First-principles data

With hybrid DFT (HSE06), we obtain for Ta substituting for Al (site 5 of 5) in TiAl3 in I4/mmm (8.33% Ta) a density of states within about 0.4 eV of the Fermi energy of 0.302 states/eV per atom.
Calculations on Al2BNAsP in Cm with DFT (r2SCAN) yield a cell volume per atom of 14.6 Å³ per atom.
With DFT (PBEsol), we obtain for a neutral W vacancy (V_W) in WFePd6 in P4/mmm (supercell of 32 atoms) a density of states within about 0.4 eV of the Fermi energy of 0.834 states/eV per atom, a spin polarisation of the electronic states near the Fermi level of -40.68 %, a net spin magnetic moment per cell of 18.35 Bohr magnetons and a largest single-site spin moment (m_max) of 3.443 Bohr magnetons.
With HSE12s, we obtain for the (10-10) face of SrZn2 in P6_3/mmc (5.0 Å thick film) a calculated energy band gap of 0.00 eV.
With r2SCAN+rVV10, we obtain for a neutral Au vacancy (V_Au) (next to 3 Au, 2 Mg and 7 Pd) in Mg2Pd5Au5 in C2/m (supercell of 36 atoms) a density of states within about 0.4 eV of the Fermi energy of 0.374 states/eV per atom.
With HISS+SOC, we obtain for the (010) face of Pb5CdS6 in C2/m (12.3 Å thick film) a calculated energy band gap of 1.68 eV.
Calculations on the (100) face of K2CdCl4 in C2/m (5.7 Å thick film) with HISS yield a calculated Eg (direct) of 5.721 eV.
With hybrid DFT (HSE06), we obtain for MnNiSe2S2 in Cm (remark: doubtful) a magnetization M of 0.44 μ_B/atom.
With hybrid DFT (HSE06), we obtain for the (101) face of Zr4ZnGa in P4/mcc (4.1 Å thick film) (remark: doubtful: it includes the strain energy of another functional's geometry) a surface formation energy of 1.72 J/m².
Calculations on the (101) face of AuCuIn4 in P4/mmm (11.1 Å thick film) with r2SCAN+D4 yield a density of states within about 0.2 eV of the Fermi energy of 0.429 states/eV per atom.
Calculations on the (010) face of PbSnSSe in Cm (4.2 Å thick film) with PET-OMat-S (machine-learned potential) yield a surface formation energy of 0.18 J/m².
Calculations on ordered Sn0.25Ge0.75 in C2 with DFT (LDA) yield a density of states within about 0.4 eV of the Fermi energy of 0.070 states/eV per atom.
With DFT (r2SCAN), we obtain for WRh in Pmma a cell volume per atom of 14.7 Å³ per atom.
With hybrid DFT (HSE06), we obtain for the (100) face of Cs2PdTe2 in Immm (8.1 Å thick film) (remark: doubtful: it includes the strain energy of another functional's geometry) a surface formation energy of 0.41 J/m².
Calculations on the (010) face of SrAu2SiSe4 in I222 (19.3 Å thick film) with DFT (r2SCAN) yield a calculated energy band gap of 1.48 eV.
Calculations on a neutral N vacancy (site 2 of 3) in In2GaN3 in Cc (36-atom cell, from the pure elements) with DFT (r2SCAN) yield an energy of formation of 2.22 eV.
Calculations on MgIrZn in I4mm with MS-B86bl yield a density of states within about 0.2 eV of the Fermi energy of 0.253 states/eV per atom and a mean magnitude of the group velocity on the Fermi surface of 7.536 10⁵ m/s.
Calculations on a neutral Cd-on-Zn antisite (next to 1 Se and 3 Te) in Cd2Zn2SeTe3 in Pm (32-atom cell, from the pure elements) with hybrid DFT (HSE06) (remark: doubtful: it includes the strain energy of another functional's geometry) yield an energy of formation of 0.14 eV.
With hybrid DFT (HSE06), we obtain for Sm2Ti2O5S2 in I4/mmm a magnetization M of 0.91 μ_B/atom.
Calculations on Zn at the Cu position (Zn_Cu) in SrCu4As2 in P4_2/mnm (1/16 substitution) with hybrid DFT (HSE06) yield a density of states within about 0.4 eV of the Fermi energy of 0.148 states/eV per atom.
With DFT (r2SCAN), we obtain for Bi at the Sb position (Bi_Sb) in Ba2Mg4Sn3Sb in P-4m2 (1/4 substitution) a length of lattice vector a of 4.990 Å, a c of 11.89 Å, an average distance from the impurity site to the 4 nearest atoms of 2.982 Å and a relative change in mean atomic volume of 0.432 %.
Calculations on Ba4Zn2As2BiSb in Pm with hybrid DFT (HSE06) yield a calculated energy band gap of 0.88 eV.
Calculations on LaRuRhAs2 in I-4m2 with DFT (r2SCAN) yield a length of lattice vector a of 4.077 Å and a c of 11.62 Å.
With SG4, we obtain for neutral interstitial H (H_i) in V3W in Fm-3m (32-atom supercell, W-rich conditions) (remark: doubtful: it includes the strain energy of another functional's geometry) an energy of formation of -0.33 eV.